Simulation summary

Crystal & Symmetry & Method & Permittivity at 633 nm (ε1) & Permittivity at 633 nm (ε2) \\
\hline
Sn₆TeSe₂S₃ & #12 & r²SCAN+rVV10 & 15 & 27 \\
V₃Ga & #123 & r²SCAN & 3.1 & 29 \\
Cu2Si & Cm & r²SCAN & -8.8 & 27 \\
BaSrBi & #216 & r²SCAN+rVV10 & 7.5 & 2.5 \\
Pd₅In & #65 & r²SCAN & -10 & 17 \\
Ta₂NbZn & #11 & r²SCAN & -4.4 & 18 \\
CoNi₅Pt₂ & #139 & r²SCAN & -17 & 21 \\
Y2AgO2 & I4/mmm & r²SCAN & 1.6 & 2.1 \\
Ca3Pd4Sb4 & Immm & r²SCAN & 4.3 & 12 \\
La₁₀Ge₃P₃ & #189 & r²SCAN & 2.2 & 15 \\
HfTaMn & #107 & r²SCAN & 8.5 & 28 \\
Hf₂Ta₂Pd & #139 & r²SCAN & -0.04 & 22 \\
TaFeRhZn & #216 & r²SCAN & 8.1 & 22 \\
Sc3Ni2Ga7 & Cmmm & r²SCAN & -2.1 & 16 \\
Sr₆Zn₅Al & #65 & r²SCAN & -7.3 & 13 \\
YHf2Ir3 & P4/mmm & r²SCAN & -2.2 & 19 \\